| formula | symmetry | system | theory | remark | result |
|---|---|---|---|---|---|
| 2H-MoTe2 | P63/mmc, no. 194 | Al dopant on a Mo site | r2SCAN+rVV10 | - | shortest Al–Te bond length, q = -1 2.73 Å; Al displacement from the ideal lattice site, charge state -1 0.06 Å; shortest Al–Te bond length, q = -2 2.73 Å; Al displacement from the ideal lattice site, charge state -2 0.09 Å |
| α-As2Te3 | C2/m | Al on As's site, on the 4i site with 6 Te neighbours at a mean 2.88 Å | r2SCAN+rVV10 | - | shortest Al–Te bond length, q = 0 2.73 Å; Al displacement from the ideal lattice site, charge state 0 0.06 Å |
| t-Te | - | interstitial Al atom | hybrid DFT (HSE06) | - | shortest Al–Te bond length, q = +3 2.60 Å; shortest Al–Te bond length, q = +1 2.59 Å; shortest Al–Te bond length, q = 0 2.58 Å |
| Bi3SbTe6 | R-3m, no. 166 | interstitial Al atom, an ordered alloy | hybrid DFT (HSE06) | this charge state isn't settled | shortest Al–Te bond length, q = +3 2.57 Å; shortest Al–Te bond length, q = +1 2.65 Å |